When rhombohedral Ta$_3$W$_3$Au$_2$ [R-3, no. 148] (superlattice with a 2 + 2 repeat) is calculated with PET-OMAD-S (machine-learned potential), the bulk modulus is 233 GPa.

We ran MACE-MPA-0+D3(BJ) (machine-learned potential) on monoclinic CsGdSeS [P2/c, no. 13] (superlattice with a 2 + 2 repeat) and found that its bulk modulus is 38 GPa.

We ran PBEsol on cubic perovskite CaNbO$_3$ and found that its bulk modulus is 192 GPa.

We ran SevenNet-l3i5 (machine-learned potential) on CePt4 [I4/mmm] and found that its bulk modulus is 168 GPa.

When tetragonal MnPtNi$_6$ [P4/mmm, no. 123] (superlattice with a 1 + 1 repeat) is calculated with PET-OMat-S (machine-learned potential), the bulk modulus is 183 GPa.

We ran MACE-MPA-0 (machine-learned potential) on Cr4Mn6AlIn [P4/mmm] (1 + 1 superlattice) and found that its bulk modulus is 122 GPa.

When rhombohedral Pt$_3$Cu$_2$ [R-3m, no. 166] is calculated with MACE-MPA-0 (machine-learned potential), the bulk modulus is 209 GPa.

We ran PET-MAD-S 1.6 (machine-learned potential) on orthorhombic Re$_2$S$_2$TeSe [Imm2, no. 44] (superlattice with a 1 + 1 repeat) and found that its bulk modulus is 84 GPa.

We ran MACE-MPA-0 (machine-learned potential) on tetragonal MnCoZn$_2$ [P4/mmm, no. 123] and found that its bulk modulus is 143 GPa.

When orthorhombic HfMn$_2$AsP [Pmmn, no. 59] (superlattice with a 2 + 2 repeat) is calculated with PET-OMat-S (machine-learned potential), the bulk modulus is 173 GPa.

We ran PET-OMat-S (machine-learned potential) on tetragonal HfZrAg$_2$Sn$_4$ [P4mm, no. 99] and found that its bulk modulus is 85 GPa.

When LaRu2AsSi [I4mm] is calculated with MACE-MPA-0 (machine-learned potential), the bulk modulus is 130 GPa.

When tetragonal CoSnPb [P4/nbm, no. 125] (superlattice with a 2 + 2 repeat) is calculated with SevenNet-0 (machine-learned potential), the bulk modulus is 78 GPa.

We ran SevenNet-0 (machine-learned potential) on tetragonal TaPdPtNi [P4/mmm, no. 123] (superlattice with a 2 + 2 repeat) and found that its bulk modulus is 210 GPa.

When GaP (zincblende, F-43m) is measured, the bulk modulus is 88.7 GPa. We ran MACE-MPA-0+D3(BJ) (machine-learned potential) on wurtzite GaP and found that its bulk modulus is 85 GPa.

When triclinic InAl$_2$GaAsPSb$_2$ [P1, no. 1] (superlattice with a 1 + 1 repeat) is calculated with PET-OMat-S (machine-learned potential), the bulk modulus is 55 GPa.